DFT results

Formula & Space group & Case & Theory & Result \\
\hline
NbW$_7$ & P4/mmm & under uniaxial strain of +3.6% in the [110] direction & GFN1-xTB (tight binding) & strain energy E$_s$ 18.33 meV/atom; applied uniaxial stress (σ > 0 for tension) 9.398 GPa \\
TaPt2Cu & P4/mmm & - & PET-OMat-S (machine-learned potential) & C$_{44}$ 103.2 GPa; isotropic Poisson ratio (VRH) 0.331; v$_L$ (polycrystal) 4.115 km s⁻¹; polycrystalline transverse sound velocity 2.069 km s⁻¹; Debye temperature from elastic constants 279.1 K \\
CrAl & Fd$\bar{3}$m & +3% equibiaxial strain in (110) & HSE06 & net magnetic moment μ 0.0 μB/atom \\
Si$_3$GeSn$_2$ & P3m1 & -2% equibiaxial strain in (0001) & mBEEF & density of states within about 0.4 eV of the Fermi energy 0.158 states/eV per atom \\